DFT results

formula & system & theory & remark & result \\
\hline
HfF$_4$ (100) & ligand transfer F* + SiI4 → I* + SiFI3, which hands I to a top Hf atom (originally bonded to 6 F), lateral cell area of 1.52 nm² & r2SCAN+rVV10 & this method missed its lab check on barriers & activation energy from the adsorbed state 0.88 eV; energy of the TS referenced to the separated reactants 0.18 eV; transition-state energy relative to the adsorbed products 0.87 eV \\
non-crystalline silicon oxycarbide containing 9 atom % C but no H (simulation cell Si$_{42}$C$_{10}$O$_{64}$) & reaction Si-C + H2S → Si-SH + H-C of one molecule with one Si-C bond, bond with min. E$_{TS}$ among those tested & r2SCAN+rVV10 & barely checked against measurements; the glass is a bond-switching model; probably about 0.2 eV too low, to judge by coupled cluster on molecules & transition-state energy above the molecule's lowest state beside the bond 1.98 eV \\
non-crystalline Si$_2$N$_2$O with functional groups at areal densities of 1.7 nm⁻² (NH$_2$), 3.4 nm⁻² (OH) and 3.4 nm⁻² (NH) & etch step (*NH)(*O)SiF2 + HF(g) + H2O(g) → (*O)SiF3···*NH2 + H2O(g) (HF adding across the Si-N back bond, with H2O as the proton's relay; once the site has reacted with 1 HF), Si center with initial d(Si–F) = 1.58, 1.60 Å, d(Si–O) = 1.62 Å and d(Si–N) = 1.68 Å, cell area 1.18 nm² & HSE06-D3(BJ)//r2SCAN+rVV10 & r2SCAN+rVV10 missed its lab check on barriers; a higher saddle may lie on the way; a lower path may exist; its edge-sharing tetrahedra may be unusually reactive; one patch of a glass that a learned potential made; one site of one small amorphous model; the surface is metastable, as it has a lower form & activation energy from the adsorbed state 1.77 eV \\
amorphous HfOF$_2$ (a-HfOF$_2$) & ligand transfer F* + SiCl2(CH3)2 → Cl* + SiFCl(CH3)2, which hands Cl to a top Hf atom (originally bonded to 6 F), lateral cell area of 1.39 nm² & RPBE//r2SCAN+rVV10 & r2SCAN+rVV10 missed its lab check on barriers; one site of one small amorphous model; the barrier may be largely the molecule's release from another site & activation energy from the adsorbed state 0.90 eV; energy of the TS referenced to the separated reactants 1.03 eV; transition-state energy relative to the adsorbed products 0.72 eV \\
hydroxylated (010) surface of β-Ga$_2$O$_3$ with terminal and bridging OH densities of 5.8 and 5.8 nm⁻², respectively & reaction O-Sn(iPr)(NMe2)2* + H2O → O-Sn(iPr)(NMe2)(OH)* + HNMe2 (co-reactant's ligand exchange; following O-H* + Sn(iPr)(NMe2)3 → O-Sn(iPr)(NMe2)2* + HNMe2; the grafted Sn is bonded to one O and two OH of the surface), 1.37 nm² slab cell & HSE06-D3(BJ)//r2SCAN+rVV10 & r2SCAN+rVV10 missed its lab check on barriers; a barrierless path may exist; a higher saddle may lie on the way; the barrier may be largely the molecule's release from another site; the reference surface relaxed to a lower form & activation energy from the adsorbed state 0.91 eV; apparent barrier referenced to separated reactants -0.03 eV; energy barrier of the reverse surface reaction, from adsorbed products 0.39 eV \\
slab of Si(111) whose top-layer atoms are each capped with one H & etch step (*Si)2SiI2 → the surface without it + SiI2(g) (SiI2 leaving; once the site has reacted with 1 HI), periodic slab with a lateral area of 1.15 nm² & r2SCAN+rVV10 & this method missed its lab check on barriers; the saddle may be that of another motion & reaction barrier height 2.40 eV; overall E$_a$ (max. rise from any state to a later one, incl. desorption) 2.90 eV \\
clean AlSb(110) & reaction PH2C(CH3)3(g) → PHC(CH3)3* + H* (dissociative adsorption; PHC(CH3)3 goes to the Al atom and H to the Sb atom) at two bonded surface atoms (bare Al and bare Sb), 1.61 nm² cell & rev-vdW-DF2//r2SCAN+rVV10 & r2SCAN+rVV10 missed its lab check on barriers & activation energy from the adsorbed state 1.48 eV; apparent barrier referenced to separated reactants 0.28 eV; reverse activation barrier E$_a$(rev) 0.60 eV \\
α-cristobalite SiO$_2$ cut along the (101) plane and hydroxylated to 4.9 Q³ Si–OH groups per nm² & etch step (*O)ZrF3 + HCl(g) → *OH + ZrClF3(g) (HCl breaking the last Zr-O back bond; once the site has reacted with 2 HF; Zr in place of the reacting Si atom; the site also has a dative bond to *OH), periodic slab with a lateral area of 1.63 nm² & r2SCAN+rVV10 & this method missed its lab check on barriers & activation energy from the adsorbed state 0.33 eV; ΔE‡ measured from the separated reactants -0.05 eV; backward activation energy E$_a$,b (adsorbed products as reference) 0.33 eV; overall E$_a$ (max. rise from any state to a later one, incl. desorption) 1.48 eV \\
aminated monoclinic HfO2(001), with 3.8 bridging NH2 and 3.8 bridging OH per nm² & reaction N-H* + ZnEt2 → N-ZnEt* + C2H6 (first ligand exchange), periodic cell with a 1.06 nm² cross section & r2SCAN+rVV10 & this method missed its lab check on barriers & activation energy from the adsorbed state 1.46 eV; E(TS) − E(separated reactants) 0.31 eV; reverse energy barrier from the product state before desorption 1.51 eV; overall E$_a$ (max. rise from any state to a later state, incl. desorption) 1.46 eV \\
bare Ge(111)-(2×2) surface with adatoms & reaction B(CH3)3(g) → B(CH3)2* + CH3* (dissociative adsorption; B(CH3)2 goes to the Ge rest atom and CH3 to the Ge adatom) at an adatom and the nearest rest atom (bare Ge and bare Ge), 1.66 nm² slab cell & rev-vdW-DF2//r2SCAN+rVV10 & r2SCAN+rVV10 missed its lab check on barriers & activation energy from the adsorbed state 1.11 eV; apparent barrier referenced to separated reactants 0.74 eV; reverse activation barrier E$_a$(rev) 1.00 eV; overall activation energy, largest rise from any state to a later one 1.11 eV \\
β-Si$_3$N$_4$(0001) with 6.0 × 10^14 cm⁻² NH$_2$ and 6.0 × 10^14 cm⁻² NH & etch step (*N)2(*NH)SiF + HF(g) + H2O(g) → (*N)2SiF2···*NH2 + H2O(g) (HF adding across the Si-N back bond (to *NH), with H2O as the proton's relay), lateral cell area of 1.50 nm² & rev-vdW-DF2//r2SCAN+rVV10 & r2SCAN+rVV10 missed its lab check on barriers; a lower path may exist & activation energy from the adsorbed state 1.42 eV; energy of the TS referenced to the separated reactants 0.14 eV; E$_a$,reverse relative to an intermediate 0.92 eV; overall activation barrier including product desorption (maximum energy increase from any state to a subsequent one) 1.47 eV \\
Si0.5Ge0.5(100), with OH on each dimer's Si and H on its Ge, on alternate sides of the row & etch step (*Ge)2(*GeH)Si(OH) + HF(g) + HF(g) → (*Ge)(*GeH)SiF(OH) + *GeH + HF(g) (HF breaking the Si-Ge back bond, with a second HF as the proton's relay), at the Si that starts bonded to O at 1.66, Ge at 2.39, Ge at 2.39 and Ge at 2.46 Å, whose 2.39 Å bond breaks, 1.22 nm² cell & RPBE//r2SCAN+rVV10 & r2SCAN+rVV10 missed its lab check on barriers; one random arrangement of the alloy & activation energy from the adsorbed state 1.56 eV; ΔE‡ measured from the separated reactants 0.90 eV; backward activation energy E$_a$,b (adsorbed products as reference) 1.05 eV \\